Simulation summary

compound, space group, system, method, result
In2 Ir1 Sc3, "Cmmm, no. 65", -, r2SCAN, EFG tensor eigenvalue V_zz for Ir -7.34 ×10²¹ V/m²; EFG asymmetry (Ir) 0.05; magnitude of the Ir quadrupole coupling constant 145 MHz; max. NQR freq. (Ir) 72.4 MHz
WFe5Al2, I4/mmm, -, r²SCAN with spin–orbit coupling, anisotropy constant K 0.74 MJ/m³; magnetocrystalline energy 0.094 meV per magnetic atom
PtSn2 on In2AsP(001), -, -, r2SCAN, γ_int 0.70 J/m2
Au1 Mn3 Pt4, "Pmmm, no. 47", recoil-free γ-ray resonance absorption by gold-197, r2SCAN, quadrupole splitting ΔE_Q of Au 0.90 mm/s; EFG tensor eigenvalue V_zz for Au 8.12 ×10²¹ V/m²; EFG asymmetry (Au) 0.55